Simulation summary

tetragonal CaPt₂GaSi [P4/nmm], (100)-oriented surface, 4.1 Å thick film
functional: rev-vdW-DF2
remark: doubtful
average DOS within approximately ±0.2 eV of the Fermi level: 0.539 states/eV per atom

Ti₅MoMn₆, (001) thin film, ~12 Å thick ({110} of the parent cubic lattice), outermost Ti replaced by Hf
functional: AM05
average DOS within approximately ±0.2 eV of the Fermi level: 1.016 states/eV per atom
spin polarization around the Fermi energy: -22.66 %
highest spin magnetic moment among all atomic sites: 1.451 μB

tetragonal Y₃PdAg₂ [P4/mmm], (110)-oriented surface, 10.0 Å thick film
functional: vdW-DF3-opt2
average DOS within approximately ±0.2 eV of the Fermi level: 0.842 states/eV per atom

cubic Ca₂PtPd [Fm-3m], (110)-oriented surface, 7.3 Å thick film
functional: DFT-PBEsol
remark: doubtful
average DOS within approximately ±0.2 eV of the Fermi level: 0.313 states/eV per atom

CaAlSi [I41md], (100) surface, 12.6 Å film
functional: DFT-PBEsol
average DOS within approximately ±0.2 eV of the Fermi level: 0.409 states/eV per atom

tetragonal WCo₂Ni [I-4m2]
functional: vdW-DF-cx
average DOS within approximately ±0.2 eV of the Fermi level: 1.179 states/eV per atom
avg. Fermi velocity vF: 1.803 10⁵ m/s
spin polarization around the Fermi energy: -43.00 %
highest spin magnetic moment among all atomic sites: 0.579 μB

tetragonal CaIrFeGe₂ [I-4m2], (100)-oriented surface, 4.1 Å thick film
functional: SOGGA
average DOS within approximately ±0.2 eV of the Fermi level: 0.650 states/eV per atom
spin polarization around the Fermi energy: -39.31 %
highest spin magnetic moment among all atomic sites: 2.425 μB

rhombohedral CaCu₂Si [R-3m], (11-20)-oriented surface, 8.1 Å thick film
functional: DFT (LDA)
average DOS within approximately ±0.2 eV of the Fermi level: 0.396 states/eV per atom

tetragonal Fe₆PtPdNi₂ [P4mm], (110)-oriented surface, 5.6 Å thick film
functional: DFT-PBEsol
average DOS within approximately ±0.2 eV of the Fermi level: 0.881 states/eV per atom
highest spin magnetic moment among all atomic sites: 3.053 μB

Mg₂Ir₃Zn₆, (100) thin film, with a thickness of about 9 Å, orientation given in the ordered crystal's own axes
functional: BEEF-vdW
average DOS within approximately ±0.2 eV of the Fermi level: 0.481 states/eV per atom

orthorhombic Zr₄Co [Ibam], (010)-oriented surface, 18.9 Å thick film
functional: N12
average DOS within approximately ±0.2 eV of the Fermi level: 1.313 states/eV per atom

CaCuIn2 [Cmcm], (010) surface, 5.3 Å film
functional: DFT (LDA)
remark: doubtful: the average over energy may be far from the value at the Fermi level itself, and can even change the other way
average DOS within approximately ±0.2 eV of the Fermi level: 0.600 states/eV per atom